DFT results

RPBE//rev-vdW-DF2 predicts that the reaction SiH2N(C(CH3)(NCH3))(CH3)* → SiHN(C(CH3)(NCH3))(CH3)* + H* on Ni/Si-terminated NiSi(010) (axes b < a < c) (remark: not checked against measurements) has a ΔE_r (each adsorbed species calculated separately) of -0.28 eV. RPBE//rev-vdW-DF2 predicts that the reaction Ni(dmap)2* → Ni(dmap)* + dmap* on Al/Ni-terminated NiAl(110) precovered with 1.8 dmap per nm² (1.64 nm² cell, dmap: 1-dimethylamino-2-propoxide) (remark: the layer rearranges into a higher form than its reference, and a lower one may exist; the search may have missed a lower arrangement of the layer; DFT didn't follow the whole path; the reactant is unbound in this method, so this means little) has a forward barrier E_a,fwd, referenced to the adsorbed reactant of 1.84 eV. transition-state theory on HSE06//r2SCAN+rVV10 with r2SCAN+rVV10's prefactor predicts that a single Sb adatom on monolayer 1T-SnS2 (remark: the same calculation in r2SCAN+rVV10 missed its lab check on barriers; the program warned about an electronic state; only a scale, as the barrier is under 3 kT) has a per-path rate constant for hopping in the lowest-barrier direction at 400 °C of 8.6e+11 s⁻¹. r2SCAN+rVV10 gives the reaction La-O + HBr → La-Br + H-O of one molecule with one La-O bond in amorphous La2Si2O7 (at one 2.64 Å bond picked as typical, with the attacked La bonded to 8 O, and the leaving O to 1 Si and 3 La at angles of 94°, 98° and 113° to the bond) (remark: a learned potential made the glass) a theoretical HOMO–LUMO gap at Γ of the initial molecule-free cell of 4.90 eV. LAK on r2SCAN geometries predicts that an In atom (neighbours O at 2.05, 2.06, 2.13, 2.17 and 2.20 Å; nearest metal In at 3.38 Å; 5.12 Å from the defect) at an O vacancy with one H 2.7 Å away (charge 0; as H on metal; the missing O was bonded to 1 In, 1 Ga and 2 Zn; the metals nearest to the vacant site are Ga at 1.7 Å, In at 2.0 Å, Zn at 2.8 Å, Zn at 3.0 Å and Zn at 3.0 Å) in a-InGaZnO (In:Ga:Zn = 3:1:2) (remark: a learned potential made the glass; it may ionize in a larger cell; this form is never the stable one in HSE06) has a s-projected atomic spin population (PAW sphere) of 0.003 electrons, a p-orbital spin population in the atom's PAW sphere of 0.003 electrons and a d-orbital spin population in the atom's PAW sphere of 0.001 electrons. RPBE on rescaled r2SCAN geometries gives the V_Al–B complex in V₂AlC (vanadium aluminum carbide) in P6₃/mmc (B coordination: 6 V + 6 Al, vacancy E_f included, B ref.: B₂H₆ with H₂ evolved, Al ref.: pure element) (remark: not checked against measurements) a solution energy E_sol excluding zero-point energy of 2.28 eV and an impurity solution energy after r2SCAN zero-point correction of 1.88 eV. r2SCAN + one-dimensional multiphonon theory with HSE06 coupling predicts that the V_{N}-Zn_{Al} complex in wurtzite aluminum nitride in P6₃mc (total magnetic moment 0 μB for q = +2 and 1 μB for q = +1) (remark: such values missed their lab check badly, and real capture can be far faster) has a hole trapping cross-section at 300 K, direct multiphonon mechanism, trap charge +1 before capture of 8.9e-19 cm². r2SCAN meta-GGA predicts that a Zn atom (bonded to 4 O; 3.19 Å from the defect) at an O vacancy (charge +2; the missing O was bonded to 3 Ga; nearest metals Ga at 2.0 Å, Ga at 2.1 Å, Ga at 2.7 Å, Ga at 2.7 Å and Zn at 3.2 Å) in a-GaZnO (Ga:Zn = 5:1) (remark: such values missed their lab check; a learned potential made the glass) has a ⁶⁷Zn quadrupolar coupling constant C_Q of -27.0 MHz and a quadrupole asymmetry parameter η of 0.65. RPBE on r2SCAN geometries gives the recoil ejection of HCl from the surface of initially bare α-quartz SiO2(0001), closed by siloxane bridges, then modified (added HCl: 7.0 per nm²) (kick along the outward normal to the group HCl as a whole, which has no covalent bonds to the surface and whose Cl is outermost, 1.44 nm² cell at 0 K) (remark: not checked against measurements) an energy to remove a neutral HCl fragment to infinity without any relaxation of 0.06 eV. LAK on r2SCAN geometries predicts that an In atom (bonded to 5 O; to 4 O without the defect; 2.11 Å from the defect) at an O vacancy (charge +2; the missing O was bonded to 3 In and 1 Zn; nearest metals In at 2.1 Å, In at 2.4 Å, In at 2.7 Å, Zn at 2.8 Å and Zn at 3.4 Å) in a-InGaZnO (In:Ga:Zn = 2:1:3) (remark: such values missed their lab check, which had only other elements; a learned potential made the glass; includes a lasting rearrangement of the glass) has a C_Q(¹¹⁵In) of -313 MHz. rev-vdW-DF2 gives Rh(100) slab with a CH₃C adsorbate layer (supercell area of 1.16 nm²) a Φ(θ = 10.3 nm⁻²) of 3.15 eV and an average Bader charge per adsorbate at a coverage of 10.3 nm⁻² of -0.30 e. rev-vdW-DF2//r2SCAN+rVV10 predicts that the etch step (*N)SiF3 + HF(g) + H2O(g) → *NH + H2O(g) + SiF4(g) (HF breaking the last Si-N back bond, with H2O as the proton's relay; once the site has reacted with 2 HF) on amorphous Si₃N₄ surface bearing 4.3 fluorine atoms and 4.3 NH groups per square nanometer (reacting Si initially has nearest neighbors F at 1.57, 1.57 and 1.58 Å and N at 1.68 Å and loses its bond to the one at 1.68 Å, 1.16 nm² cell) (remark: r2SCAN+rVV10 missed its lab check on barriers; a higher saddle may lie on the way; its edge-sharing tetrahedra may be unusually reactive; one patch of a glass that a learned potential made; one site of one small amorphous model; the reference surface relaxed to a lower form; the surface is metastable, as it has a lower form) has a reaction barrier measured from the adsorbed initial state of 1.03 eV, an E_TS (relative to separated reactants) of -0.04 eV, an activation energy of the reverse reaction starting from the adsorbed products of 1.48 eV and a ΔE_overall (maximum of later-state minus earlier-state energy, incl. desorption) of 1.14 eV. PBE0-D3(BJ)//ωB97X-D3(BJ) predicts that the gas-phase ion-pair formation e⁻ + SeMe(OtBu) → SeMe⁻ + OtBu⁺ (rearranged) + e⁻ (remark: not checked against measurements) has a minimum energy thermochemically required for the reaction at 0 K of 6.46 eV. DD-r2SCAN gives the Y_{Ge}-P_{Ge} complex in alpha-quartz germanium oxide (ground-state structure at each charge state q) (remark: not checked against measurements) a relaxation volume ΔV_rel of the 0 charge state of 16.5 Å³, a formation energy sensitivity to equibiaxial tensile strain in the (001) plane for the defect with charge 0, ∂E_form/∂ε of -67 meV/%, a minimum ∂E_form/∂ε over orientations, uniaxial tension along [100] with lateral relaxation, charge state 0 of -63 meV/% and a maximum ∂E_form/∂ε over orientations, uniaxial tension along [100] with lateral relaxation, charge state 0 of 46 meV/%. r2SCAN ΔSCF on r2SCAN+rVV10 geometries predicts that an N atom (in C8H25N4Sn; bonded to 2 C and Sn, and to Hf of the surface) of reacted Sn(NMe2)4 (turned into C8H25N4Sn (with H from the slab, on Hf and O)) on surface-hydroxylated m-HfO₂(001) (7.6 OH_br/nm²) (areal coverage of 0.95 per square nanometer) (remark: not checked against measurements; other products may be lower) has a N 1s binding energy shift with respect to N bound to 2 C and one Sn in gas-phase TDMASn of -0.10 eV, an initial-state contribution to the N 1s core-level shift relative to N bonded to 2 C and Sn in gas-phase Sn(NMe2)4 of 1.09 eV and a ΔBE_FS(N 1s) vs. N bonded to 2 C and Sn in gas-phase Sn(N(CH3)2)4 of -1.19 eV. HSE06 ΔSCF predicts that an O atom (bonded to 2 Si at 1.63 to 1.65 Å with an angle of 124°; 2.6 Å from the defect's centre; 5.9 Å into the amorphous SiO2 from the interface) at an O vacancy (charge 0; 3.4 Å into the amorphous SiO2 from the interface) in a stack of SiO₂ on (110)-oriented Si (remark: atoms' shifts narrowly missed their lab check; one small model of the interface) has an E_B(O 1s, with defect) − E_B(O 1s, same atom without defect) of -0.35 eV. HISS predicts that an O vacancy near the monoclinic-ZrO₂(001)/amorphous-SiO₂ interface (0.8 Å into the monoclinic ZrO2 from interface 2, at a site bonded to 2 Zr, Fermi level at the VBM of monoclinic ZrO2, against O2 molecules) (remark: one site in one model; not checked against measurements) has a ΔH_f (q = +2) of -2.67 eV, a ΔH_f (q = +1) of 1.67 eV, a ΔH_f (q = 0) of 6.70 eV, a ΔH_f (q = -1) of 12.47 eV and a ΔH_f (q = -2) of 18.89 eV. ωB97M-V//ωB97X-D3(BJ) predicts that the product complex of the gas-phase protolysis Ir(acac)3 + HI → Ir(acac)2I + Hacac (singlet; Hacac: acetylacetone (enol), acac: acetylacetonate) (remark: not checked against measurements) has an enthalpy at 298 K with respect to the infinitely separated reactants of -53.5 kJ/mol. TASK gives the oxygen interstitial (O_i) in the vicinity of the Al₂O₃–4H-SiC(0001) interface (0.4 Å into the amorphous Al2O3 from interface 2, the C face, (000-1), of 4H-SiC against Al2O3, bonded to 1 C + 2 Si at charge +2, bonded to 1 Al + 1 C at charge -2) (remark: one site in one model; includes a wider rearrangement of the stack; involves a charge that breaks a bond of the interface's own; not converged with the cell's size; the same calculation in HSE06 missed its lab check) an effective U for charge state 0 of 1.25 eV and an effective U for charge state -1 of -0.33 eV. rev-vdW-DF2 gives Co/Si-terminated CoSi₂(110) with one Si atom in the outermost plane replaced by Hf a signed vertical distance of Hf above the clean slab's top atoms of 0.29 Å, an off-centre displacement of the hafnium atom of 0.35 Å, a minimum Hf–Co interatomic distance of 2.48 Å, a minimum Hf–Si interatomic distance of 2.75 Å, a QTAIM charge of Hf of 1.34 e and a Δr_max (host atoms) of 0.32 Å. HSE06 hybrid DFT gives Pt_ad on free-standing ML GaSe (remark: such sites, shapes and spins missed their lab check) an out-of-plane height of Pt above the monolayer's outer atomic plane in the -2 charge state of 0.08 Å and a net atomic charge of Pt from Bader analysis, charge state -2 of -0.46 e. LAK on r2SCAN geometries predicts that an In atom (neighbours O at 2.05, 2.05, 2.06 and 2.18 Å; nearest metal In at 3.16 Å; 2.43 Å from the defect) at an O vacancy (charge +2; the missing O was bonded to 4 In; nearest metals In at 2.4 Å, In at 2.4 Å, In at 2.5 Å, In at 2.6 Å and Zn at 3.7 Å) in a-InZnO (In:Zn = 5:1) (remark: such values missed their lab check, which had only other elements; a learned potential made the glass) has a C_Q(¹¹⁵In) of 298 MHz and a quadrupole asymmetry parameter η of 0.16. HSE06 hybrid DFT predicts that near-interfacial N_i defect in a SiO₂/Si₃N₄ stack (5.9 Å inside a-Si₃N₄ from interface 1, Si coordination number 3 (q = +1) and 3 (q = -1)) (remark: one site in one model; this method missed its lab check) has an unrelaxed trap level (0 → -1, initial-state geometry) above the valence band top of amorphous Si₃N₄ of 2.56 eV, an ionic relaxation energy in charge state -1 after a vertical transition from charge state 0 of 1.03 eV, an unrelaxed trap level (-1 → 0, initial-state geometry) above the valence band top of amorphous Si₃N₄ of 0.55 eV, an ionic relaxation energy in charge state 0 after a vertical transition from charge state -1 of 0.98 eV and a mass-weighted structural difference between the equilibrium geometries in charge states 0 and -1 of 1.6 amu^½ Å. HSE06 hybrid DFT gives Si on Hf's site next to Si on Hf's site in HfZrO4 in Pc (polar orthorhombic phase, Hf and Zr in alternate (001) planes, charge -1, spin 1/2, about C1 symmetry, nucleus: Hf with 7 O at 2.01 to 2.27 Å, 3.42 Å from the atom with the most spin) (remark: hardly checked against measurements for such a metal; this charge is never the stable one; the isotropic part lacks core polarization) a ¹⁷⁷Hf isotropic hyperfine parameter a_iso of -9.58 MHz and a ¹⁷⁷Hf anisotropic hyperfine parameter b (A∥ = a + 2b) of 2.21 MHz. PBEsol on HSE06 geometries gives the point defect Cd_{Ge} in germanium-I (at the measured lattice, charge 0, spin 1, about C3v symmetry, nucleus: Ge with 3 Ge at 2.41 to 2.44 Å and 1 Cd at 2.57 Å, with the most spin, mean of 3 alike) (remark: probably depends on the cell's size; sensitive to the k-mesh; the isotropic part lacks core polarization) a ⁷³Ge Fermi contact hyperfine interaction of -7.19 MHz and a ⁷³Ge axial hyperfine parameter b (defined by A∥ = a + 2b) of -3.04 MHz. ωB97M-V//r2SCAN+rVV10 gives the reaction Y(SCH3)3* + 3 H* (on O) → Y vacancy holding 3 H + Y(SCH3)3(g) at a top Y atom (originally bonded to 5 O) on bare bixbyite Y2O3(111) (1.94 nm² cell) (remark: not checked against measurements; a state may be metastable) an E_des of the etch product of 7.63 eV. r2SCAN meta-GGA predicts that an O atom (bonded to 2 In and 2 Ga; 2.57 Å from the defect) at an O vacancy holding one H (charge +1; as H on metal; the missing O was bonded to 3 In; nearest metals In at 2.1 Å, In at 2.3 Å, In at 2.5 Å, In at 3.1 Å and In at 3.2 Å) in amorphous In-Ga-Zn oxide (In:Ga:Zn = 4:1:1) (remark: such values missed their lab check; a learned potential made the glass) has a C_Q(¹⁷O) of -3.29 MHz and a quadrupole asymmetry parameter η of 0.73. r2SCAN meta-GGA predicts that the point defect Ga_{Al} in AlTi₂N in P6₃/mmc has a partial charge on gallium from Bader analysis of -1.23 e, a local magnetic moment on Ga of 0 μB, a trace of the relaxation volume tensor of -0.7 Å³, a shortest gallium-titanium distance of 2.81 Å and a shortest gallium-aluminum distance of 2.99 Å. HSE06+D3(BJ) predicts that S substituting for O near the interface of amorphous HfO₂ on single-layer MoS₂ (interface 2, depth 0.9 Å into a-HfO₂, 3 hafnium neighbors) (remark: one site in one model; a metastable level; a nearby site is lower; a lower state of another sort isn't counted; includes a wider rearrangement of the stack; not converged with the cell's size; this method missed its lab check) has a CTL (+3/+2) referenced to the VBM of single-layer MoS₂ of 0.14 eV, a (+3/+2) defect level below E_C of 1L MoS₂ of 1.98 eV, a (+3/+2) charge transition level above the VBM of amorphous HfO₂ of 1.05 eV and an E_c − E(+3/+2), amorphous HfO₂ of 4.51 eV. r2SCAN meta-GGA predicts that vacancy-assisted Sn migration in Mo₃Si (trimolybdenum silicide) in Pm3̄n (occupying the Mo lattice site, associated with a missing Mo atom) has a QTAIM (Bader) net atomic charge of Sn at the saddle point of 0.06 e, a magnetic moment of Sn at the transition state of 0 μB, a relaxation volume at the saddle point of 5.0 Å³, a shortest Sn–Mo separation in the transition-state geometry of 2.63 Å and a shortest Sn–Si separation in the transition-state geometry of 2.72 Å. r2SCAN on HSE06 geometries gives the S_{N}-Fe_{Ga} complex in wurtzite gallium(III) nitride (charge +1, spin 5/2, about C3v symmetry, nucleus: N with 1 Fe at 1.93 Å and 3 Ga at 1.94 to 1.96 Å, 1.93 Å from the atom with the most spin, mean of 3 alike) a ¹⁴N nuclear quadrupole coupling constant of -1.05 MHz and a local spin population from Voronoi analysis of 0.204 electrons. r2SCAN ΔSCF on HSE06 geometries gives a Hf atom (bonded to 6 O at 1.94 to 2.45 Å and 1 S at 2.74 Å; bonded to the added S; 3.4 Å into the amorphous HfO2 from the interface) at an O vacancy with added S (charge +2; 2.6 Å into the amorphous HfO2 from the interface) in a stack of amorphous HfO2 on amorphous In2O3 (remark: atoms' shifts narrowly missed their lab check; one small model of the interface; includes a wider rearrangement of the stack; the frozen core made Hf's shifts 21% too large in test molecules) an E_B(Hf 4f, with defect) − E_B(Hf 4f, same atom without defect) of 0.01 eV.